Crystal; Functional; Remark; Hirshfeld partial charge on Ni in the reaction product [e]
homogeneous gas reaction in which Ni(PF₃)₃ oxidatively adds NH₃ to afford NiH(NH₂)(PF₃)₃; ωB97X-D3(BJ); "a species has a lower, rearranged form; a species is a high-lying triplet, not what would really form"; -0.04